Calculated properties

* oxidation of the Si-Ge bond in the SiGe cluster model SiH2(OH)-Ge(GeH3)3 by aqueous peracetic acid, extra explicit H2O: 3, etchant: 1 mol/L, reaction type: multistep oxidation: PBE0-D3(BJ)/SMD//B3LYP-D4 (remark: this method missed its lab check; ωB97M-V's barriers for Ge and SiGe are far above those from measured etch rates) ΔG‡(25 °C, largest rise from reactants or any earlier minimum) 63.1 kJ/mol, log10 of the per-bond transition state theory rate in s⁻¹ at 25 °C in 1 M etchant 1.7